Crystal & Symmetry & Theory & Maximum magnetic moment on an individual atom [μ_B] & Saturation magnetic polarisation J_s [T] & Energy advantage of parallel spin alignment over the best alternative arrangement [meV per magnetic atom] \\
\hline
KFeF4 & Cmcm & r2SCAN+rVV10 & 3.94 & 0.00 & -132 \\
Cs5Lu3Cr2S10 & C2/m & r2SCAN+rVV10 & 2.86 & 0.00 & -2 \\